MgSiO2(OH)2 (P21/c) was studied in r²SCAN+rVV10, where its volume per atom equals 7 Å^3/atom. NaSnI3 (R3c, #161) was studied in r²SCAN+rVV10, where its volume per atom equals 39 Å^3/atom.